Simulation summary

When the hexagonal Ti2PBr(11-20) surface (P-6m2) (6.7 Å thick film) is calculated with PBE, the mean distance to the nearest neighbour is 2.445 Å, the distance between the film's outermost nuclei is 5.933 Å and the shortest distance between two atoms is 2.348 Å.
When the alpha-cristobalite SiO2(100) surface (P41212) (10.2 Å thick film) is calculated with PBE, the mean distance to the nearest neighbour is 1.597 Å, the distance between the film's outermost nuclei is 9.462 Å and the shortest distance between two atoms is 1.539 Å.
When the rhombohedral GaAl3As4(11-20) surface (R3m) (6.0 Å thick film) is calculated with LDA, the mean distance to the nearest neighbour is 2.425 Å, the distance between the film's outermost nuclei is 4.443 Å and the shortest distance between two atoms is 2.407 Å.
When the (11-20) surface of In2GaP2Sb (P3m1) (8.5 Å film) is calculated with PBE, the mean distance to the nearest neighbour is 2.533 Å, the distance between the film's outermost nuclei is 7.747 Å and the shortest distance between two atoms is 2.401 Å.
When the (10-11) surface of CdAl4 (R-3m) (5.0 Å film) is calculated with PBEsol, the mean distance to the nearest neighbour is 2.633 Å, the distance between the film's outermost nuclei is 3.246 Å and the shortest distance between two atoms is 2.594 Å.
When a two-dimensional structure of monoclinic PdTaNbSe6 (Cm) (1-layer slab) is calculated with PBE+D3(BJ), the mean distance to the nearest neighbour is 2.533 Å, the height between the outermost atoms is 3.948 Å, the lattice constant a is 3.350 Å and the lattice constant b is 18.80 Å.
When a two-dimensional structure of 1T-HfS2 (number of layers: 2) is calculated with r2SCAN+D3(BJ), the mean distance to the nearest neighbour is 2.536 Å, the height between the outermost atoms is 8.767 Å and the mean spacing of the layers is 5.898 Å.
When the cubic Ag3Pd(111) surface (Pm-3m) (9.4 Å thick film) is calculated with PBE, the mean distance to the nearest neighbour is 2.844 Å, the distance between the film's outermost nuclei is 7.078 Å and the shortest distance between two atoms is 2.816 Å.
When the orthorhombic Ta2VC3(001) surface (Immm) (4.7 Å thick film) is calculated with PBE, the mean distance to the nearest neighbour is 2.143 Å, the distance between the film's outermost nuclei is 3.075 Å and the shortest distance between two atoms is 2.100 Å.
When the orthorhombic HfTa2Ge2Si4(001) surface (C222) (20.1 Å thick film) is calculated with PBEsol, the mean distance to the nearest neighbour is 2.604 Å, the distance between the film's outermost nuclei is 18.14 Å and the shortest distance between two atoms is 2.552 Å.
We ran PBEsol on the rhombohedral GaScN2(11-20) surface (R3m) (6.6 Å thick film) and found that its mean distance to the nearest neighbour is 1.932 Å, its distance between the film's outermost nuclei is 5.150 Å and its shortest distance between two atoms is 1.859 Å.
When the (111) surface of Rb2SbCl6 (Fm-3m) (11.7 Å film) is calculated with r²SCAN, the mean distance to the nearest neighbour is 2.738 Å, the distance between the film's outermost nuclei is 8.762 Å and the shortest distance between two atoms is 2.511 Å.
When the (110) surface of fcc Ca (Fm-3m) (9.6 Å film) is calculated with PBEsol, the mean distance to the nearest neighbour is 3.808 Å, the distance between the film's outermost nuclei is 7.605 Å and the shortest distance between two atoms is 3.803 Å.
When the rhombohedral Ca2P(11-20) surface (R-3m) (10.4 Å thick film) is calculated with PBE, the mean distance to the nearest neighbour is 2.768 Å, the distance between the film's outermost nuclei is 8.521 Å and the shortest distance between two atoms is 2.694 Å.
When the monoclinic Cu2GaAlO4(010) surface (C2/m) (4.4 Å thick film) is calculated with PBE, the mean distance to the nearest neighbour is 1.841 Å, the distance between the film's outermost nuclei is 3.093 Å and the shortest distance between two atoms is 1.769 Å.
When a two-dimensional structure of 1T-TiSe2 (P-3m1) (number of layers: 2) is calculated with r2SCAN+D3(BJ), the mean distance to the nearest neighbour is 2.548 Å, the height between the outermost atoms is 9.144 Å and the mean spacing of the layers is 6.088 Å.
When the monoclinic Ga2AlAs2Sb(010) surface (Cm) (8.4 Å thick film) is calculated with PBE, the mean distance to the nearest neighbour is 2.509 Å, the distance between the film's outermost nuclei is 7.074 Å and the shortest distance between two atoms is 2.454 Å.
We ran PBE+D3(BJ) on a two-dimensional structure of monoclinic SnGeSe4 (P2/m) (1-layer slab) and found that its mean distance to the nearest neighbour is 2.609 Å, its height between the outermost atoms is 3.149 Å, its lattice constant a is 3.707 Å and its lattice constant b is 6.433 Å.
We ran PBEsol on the (001) surface of Sc2InN3 (Immm) (4.8 Å film) and found that its mean distance to the nearest neighbour is 2.229 Å, its distance between the film's outermost nuclei is 3.240 Å and its shortest distance between two atoms is 2.186 Å.
We ran PBE on the NiAs-type PdSb(10-10) surface (3.6 Å thick film) and found that its mean distance to the nearest neighbour is 2.690 Å, its distance between the film's outermost nuclei is 1.931 Å and its shortest distance between two atoms is 2.690 Å.
We ran PBEsol on SrGaGeH (P3m1) (remark: doubtful) and found that its mean distance to the nearest neighbour is 2.110 Å.
When the orthorhombic Mg2CdZn2Te5(010) surface (Imm2) (8.9 Å thick film) is calculated with r²SCAN, the mean distance to the nearest neighbour is 2.683 Å, the distance between the film's outermost nuclei is 7.356 Å and the shortest distance between two atoms is 2.596 Å.
We ran PBE on the orthorhombic PdNiZn2(110) surface (Pmmm) (6.5 Å thick film) and found that its mean distance to the nearest neighbour is 2.520 Å, its distance between the film's outermost nuclei is 4.439 Å and its shortest distance between two atoms is 2.417 Å.
We ran PBE on the C49 ZrSi2(001) surface (3.7 Å thick film) and found that its mean distance to the nearest neighbour is 2.494 Å, its distance between the film's outermost nuclei is 2.110 Å and its shortest distance between two atoms is 2.354 Å.
When the Heusler LiNi2Sn(110) surface (4.2 Å thick film) is calculated with PBE, the mean distance to the nearest neighbour is 2.530 Å, the distance between the film's outermost nuclei is 3.145 Å and the shortest distance between two atoms is 2.512 Å.
When the (001) surface of PdSe2 (Pa-3) (6.2 Å film) is calculated with PBE, the mean distance to the nearest neighbour is 2.488 Å, the distance between the film's outermost nuclei is 4.842 Å and the shortest distance between two atoms is 2.457 Å.
We ran PBEsol on a two-dimensional structure of Hf2ZrSe4S2 and found that its mean distance to the nearest neighbour is 2.581 Å, its height between the outermost atoms is 3.236 Å, its lattice constant a is 3.683 Å, its lattice constant b is 19.10 Å, its mean distance from Se to its 3 nearest neighbours is 2.664 Å and its mean distance from S to its 3 nearest neighbours is 2.529 Å.
We ran PBEsol on the trigonal CdHgZn2S4(11-20) surface (P3m1) (3.9 Å thick film) and found that its mean distance to the nearest neighbour is 2.292 Å, its distance between the film's outermost nuclei is 2.569 Å and its shortest distance between two atoms is 2.241 Å.
We ran PBE on the monoclinic Zr2NbMoC4(010) surface (C2/m) (4.8 Å thick film) and found that its mean distance to the nearest neighbour is 2.162 Å, its distance between the film's outermost nuclei is 3.257 Å and its shortest distance between two atoms is 2.053 Å.
When the orthorhombic CsSrBr3(001) surface (Pnma) (4.0 Å thick film) is calculated with PBEsol, the mean distance to the nearest neighbour is 3.031 Å, the distance between the film's outermost nuclei is 2.444 Å and the shortest distance between two atoms is 2.877 Å.
We ran PBEsol on the gamma′-TiCo3(111) surface (6.1 Å thick film) and found that its mean distance to the nearest neighbour is 2.475 Å, its distance between the film's outermost nuclei is 4.057 Å and its shortest distance between two atoms is 2.470 Å.
When the (010) surface of Ti2Ni2GeSi (P21/m) (7.3 Å film) is calculated with r²SCAN, the mean distance to the nearest neighbour is 2.362 Å, the distance between the film's outermost nuclei is 5.985 Å and the shortest distance between two atoms is 2.238 Å.